Within r2SCAN+rVV10, a surface O atom (bonded to 2 Zr, and to Zr of the adsorbate; 0.1 Å above the adsorbate-free surface's top heavy atom) beside intact adsorbed Zr(NMe2)4 on bare m-ZrO₂(-111) surface (at a coverage of 0.75/nm²) (remark: at best metastable, as a reacted form is lower) is found to have a shortest bond length O-Zr of 2.07 Å, a longest bond length O-Zr of 2.18 Å and a bond length O-Zr (to the adsorbate) of 2.19 Å.